DFT results

interstitial Zn near the interface of amorphous SiO2 on amorphous InGaZnO4 (model 2), 3.9 Å into the amorphous SiO2 from interface 2, bonded to 3 O at charge +2, unbonded at charge 0 by HISS (remark: one site in one model; shallow levels aren't counted; its depth differs with its charge) -> stable charge across the gap of amorphous InGaZnO4 2 e
O vacancy with 2 added H atoms near the amorphous HfO2/amorphous InGaZnO4 interface, within non-crystalline InGaZnO4, 2.0 Å from interface no. 2 by r2SCAN (remark: one site in one model; shallow levels aren't counted; the passivant doesn't stay bonded at the defect) -> stable charge across the gap of amorphous InGaZnO4 4 e
Si substituting for Al, with H added, near the a-Al2O3/a-InGaZnO4 interface, within non-crystalline Al2O3, 0.9 Å from interface no. 1 by r2SCAN (remark: one site in one model; shallow levels aren't counted; the passivant doesn't stay bonded at the defect) -> stable charge across the gap of amorphous InGaZnO4 2 e